First-principles data

[r2SCAN+rVV10] amorphous GeSe, reaction Ge-Se + HCl → Ge-Cl + H-Se of one molecule with one Ge-Se bond, mean over 3 typical bonds (remark: barely checked against measurements; a learned potential made the glass; probably about 0.2 eV too low, to judge by coupled cluster on molecules; many such bonds gave no path; at some sites the attacked bond doesn't fully break; at some sites a higher saddle may lie on the way): energy of the transition state with respect to the separated reactants (free molecule and glass) = 1.01 eV, reaction barrier measured from the molecule's most stable state beside the bond = 0.86 eV
[PBE0-D3(BJ) on r2SCAN+rVV10 geometries] amorphous SiOₓ with x = 1.75 (modelled as Si40O70), reaction Si-Si + NH3 → Si-NH2 + H-Si of one molecule with one Si-Si bond, at one 2.37 Å bond picked for a low transition state, with the attacked Si bonded to 3 O and 1 Si, and the leaving Si to 3 O and 1 Si at angles of 107°, 110° and 112° to the bond (remark: barely checked against measurements; the glass is a bond-switching model; probably about 0.2 eV too low, to judge by coupled cluster on molecules): energy of the transition state with respect to the separated reactants (free molecule and glass) = 1.41 eV, reaction barrier measured from the molecule's most stable state beside the bond = 2.06 eV
[PBE0-D3(BJ) on r2SCAN+rVV10 geometries] SiOCN glass (H atomic fraction 11%, model stoichiometry Si40O40N18C10H14), reaction Si-C + HBr → Si-Br + H-C of one molecule with one Si-C bond, attack on one representative Si center with 2 O, 1 N and 1 C neighbors, breaking its 1.88 Å bond to C with 2 H and 2 Si neighbors at 106°, 106° and 129° to that bond (remark: barely checked against measurements; the glass is a bond-switching model; probably about 0.2 eV too low, to judge by coupled cluster on molecules): energy of the transition state with respect to the separated reactants (free molecule and glass) = 1.62 eV, reaction barrier measured from the molecule's most stable state beside the bond = 2.23 eV
[rev-vdW-DF2 on r2SCAN+rVV10 geometries] amorphous Si52N56H16 (a model of Si-rich SiN:H at 13 at.% H concentration), reaction Si-H + NH3 → Si-NH2 + H2 of one molecule with one Si-H bond, at one 1.48 Å bond picked as typical, with the attacked Si bonded to H at 1.48, N at 1.75, N at 1.77 and Si at 2.41 Å, and the leaving H to 1 Si (remark: barely checked against measurements; the glass is a bond-switching model; probably about 0.2 eV too low, to judge by coupled cluster on molecules): energy of the transition state with respect to the separated reactants (free molecule and glass) = 1.54 eV
[r2SCAN on r2SCAN+rVV10 geometries] non-crystalline GeSe2, reaction Se-Se + HCl → Se-Cl + H-Se of one molecule with one Se-Se bond, at one 2.4 Å bond picked for a low transition state, with the attacked Se bonded to 1 Ge and 1 Se, and the leaving Se to 1 Ge and 1 Se at an angle of 94° to the bond (remark: barely checked against measurements; a learned potential made the glass; probably about 0.2 eV too low, to judge by coupled cluster on molecules; the highest of 2 saddles): energy of the transition state with respect to the separated reactants (free molecule and glass) = 1.63 eV, reaction barrier measured from the molecule's most stable state beside the bond = 1.22 eV
[r2SCAN+rVV10] hydrogenated amorphous silicon, with 10% H (modelled as H12Si108), reaction Si-H + HCl → Si-Cl + H2 of one molecule with one Si-H bond, at one 1.5 Å bond picked for a low product, with the attacked Si bonded to 1 H and 3 Si, and the leaving H to 1 Si (remark: barely checked against measurements; a learned potential made the glass; some cells of the glass have a lower form; probably about 0.2 eV too low, to judge by coupled cluster on molecules): energy of the transition state with respect to the separated reactants (free molecule and glass) = 1.03 eV
[rev-vdW-DF2 on r2SCAN+rVV10 geometries] non-crystalline TiO2, reaction Ti-O + CH3OH → Ti-OCH3 + H-O of one molecule with one Ti-O bond, one typical bond, r = 1.97 Å, θ(Ti–O–Ti) = 102°/145° to it, nearest neighbors of attacked Ti: 6 O, of leaving O: 3 Ti (remark: barely checked against measurements; a learned potential made the glass; other bonds change too; probably about 0.2 eV too low, to judge by coupled cluster on molecules; the search is unsure in glasses with a metal; the attacked bond doesn't fully break): energy of the transition state with respect to the separated reactants (free molecule and glass) = 3.61 eV
[r2SCAN+rVV10] α-cristobalite SiO2(101) with 4.9 single Si-OH groups per nm², reaction O-Co(C5H5)* + N2H4 → O-Co(NHNH2)* + CpH (co-reactant's ligand exchange; following O-H* + CoCp2 → O-Co(C5H5)* + CpH; the grafted Co is bonded to one O and one OH of the surface), surface supercell of 1.63 nm² (remark: this method missed its lab check on barriers; a lower path may exist; a spin crossing wasn't calculated; its electronic state is in doubt; the reference surface isn't in its lowest form): ΔETS with reactants at infinite separation as reference = -0.12 eV
[r2SCAN on r2SCAN+rVV10 geometries] amorphous HfSiO4, reaction Si-O + H2S → Si-SH + H-O of one molecule with one Si-O bond, lowest found in a search over such bonds (remark: barely checked against measurements; a learned potential made the glass; probably about 0.2 eV too low, to judge by coupled cluster on molecules; the search is unsure in glasses with a metal; the molecule may have easier ways to react; the attacked bond doesn't fully break; a higher saddle may lie on the way): energy of the transition state with respect to the separated reactants (free molecule and glass) = 0.48 eV
[PBE0-D3(BJ) on r2SCAN+rVV10 geometries] non-crystalline Ta3N5, reaction Ta-N + H2 → Ta-H + H-N of one molecule with one Ta-N bond, one typical bond, r = 2.18 Å, θ(Ta–N–Ta) = 92°/95° to it, nearest neighbors of attacked Ta: 6 N, of leaving N: 3 Ta (remark: barely checked against measurements; a learned potential made the glass; probably about 0.2 eV too low, to judge by coupled cluster on molecules; the search is unsure in glasses with a metal; the attacked bond doesn't fully break): energy of the transition state with respect to the separated reactants (free molecule and glass) = 1.87 eV
[r2SCAN+rVV10] clean InN(0001) with a 2×2 In-adatom reconstruction, reaction B(C2H5)3(g) → B(C2H5)2* + C2H5* (dissociative adsorption; B(C2H5)2 goes to the In adatom and C2H5 to the In rest atom) at an adatom and the nearest rest atom (bare In and bare In), surface supercell of 1.30 nm² (remark: this method missed its lab check on barriers; the path was followed in a higher electronic state): ΔETS with reactants at infinite separation as reference = 0.35 eV, backward reaction barrier = 0.30 eV
[HSE06-D3(BJ)//r2SCAN+rVV10 with a ωB97M-V cluster correction] β-Si3N4(0001) surface with 6.0 NH2/nm² and 6.0 NH/nm², reaction N-SiH(NMe2)2* + NH2 → N-SiH(NH2)(NMe2)* + NMe2 (ligand's substitution by a radical; following N-H* + SiH(NMe2)3 → N-SiH(NMe2)2* + HNMe2; the grafted Si is bonded to one NH of the surface), surface supercell of 1.50 nm² (remark: not checked against measurements; a barrierless path may exist): ΔETS with reactants at infinite separation as reference = 0.10 eV, reverse barrier from the adsorbed products = 1.05 eV